free-standing ZrO₂ slab (parent phase: tetragonal P42/nmc, orientation: (100), cation layers: 8), orientation given for a 3.6 × 3.6 × 5.2 Å bulk cell, each surface carrying 3 adsorbed H₂O per 37 Å² | r2SCAN+rVV10 (remark: not checked against measurements) | effective coordination number in cation layer 1 (counted from the surface, mean of both faces) 6.25 | effective coordination number in cation layer 2 (counted from the surface, mean of both faces) 7.0 | effective coordination number in cation layer 3 (counted from the surface, mean of both faces) 6.6 | effective coordination number in cation layer 4 (counted from the surface, mean of both faces) 6.7
a free-standing (011) film of 8 cation layers cut from monoclinic (P21/c) Hf0.5Zr0.5O2, Hf and Zr in alternate planes, bare | r2SCAN+rVV10 (remark: not checked against measurements) | effective coordination number in cation layer 1 (counted from the surface, mean of both faces) 5.25 | effective coordination number in cation layer 2 (counted from the surface, mean of both faces) 6.45 | effective coordination number in cation layer 3 (counted from the surface, mean of both faces) 6.8 | effective coordination number in cation layer 4 (counted from the surface, mean of both faces) 6.8
a free-standing (010) film of 2 cation layers cut from polar orthorhombic (Pmn21) HfO2, indexed on a 3.4 × 5.1 × 3.8 Å cell, bare | r2SCAN+rVV10 (remark: not checked against measurements) | effective coordination number in cation layer 1 (counted from the surface, mean of both faces) 4.7